{"formula": "ZrMgBaSe₄", "sg": "P4/nbm", "case": "ε_biax = +1.6% in the (001) plane", "xc": "HSE06", "lowest Γ-point phonon frequency excluding acoustic modes (imaginary reported as negative) [cm^-1]": 36.67}